Calculations on the recoil ejection of F from the surface of fluorinated bixbyite In2O3(111), with 10.1 F per nm² (kick along the outward normal to the F atom, which has 2 F-In bonds to the surface and lies 0.39 Å below the highest atom, 1.78 nm² cell at 0 K, one trajectory after a recoil of 5.52 eV) with r²SCAN molecular dynamics yield a magnetic moment from the spin density inside the F's atomic spheres at a simulation time of 7.39 fs of 0.00 μ_B, a magnetic moment from the spin density inside the F's atomic spheres at a simulation time of 15.84 fs of 0.00 μ_B, a magnetic moment from the spin density inside the F's atomic spheres at a simulation time of 24.3 fs of 0.00 μ_B, a magnetic moment from the spin density inside the F's atomic spheres at a simulation time of 36.74 fs of 0.31 μ_B, a magnetic moment from the spin density inside the F's atomic spheres at a simulation time of 51.71 fs of 0.45 μ_B and a magnetic moment from the spin density inside the F's atomic spheres at a simulation time of 68.7 fs of 0.53 μ_B.

Calculations on the recoil ejection of F from the surface of fluorinated monoclinic-HfO2(001) slab with 7.6 bridging F atoms/nm² (kick 50° from the outward normal at a random open azimuth to the F atom, which has 2 F-Hf bonds to the surface and is outermost, 1.06 nm² cell at 0 K, one trajectory after a recoil of 13.85 eV) with r²SCAN molecular dynamics yield a magnetic moment from the spin density inside the F's atomic spheres at a simulation time of 6.95 fs of 0.00 μ_B, a magnetic moment from the spin density inside the F's atomic spheres at a simulation time of 14.51 fs of 0.00 μ_B, a magnetic moment from the spin density inside the F's atomic spheres at a simulation time of 22.83 fs of 0.00 μ_B, a magnetic moment from the spin density inside the F's atomic spheres at a simulation time of 32.76 fs of 0.00 μ_B, a magnetic moment from the spin density inside the F's atomic spheres at a simulation time of 43.23 fs of 0.00 μ_B and a magnetic moment from the spin density inside the F's atomic spheres at a simulation time of 54.14 fs of 0.28 μ_B.